First-principles data

We ran r²SCAN+rVV10 with HSE06 band edges on a vacancy on the Mg sublattice (V_Mg) in Ga2Mg2S4Se (P-3m1, trigonal) (in the growth that favours it most) and found that its E_form at the VBM (q = +2) is 1.44 eV, its E_form at the VBM (q = +1) is 2.29 eV, its E_form at the VBM (q = 0) is 1.97 eV, its E_form at the VBM (q = -1) is 2.36 eV and its E_form at the VBM (q = -2) is 2.80 eV.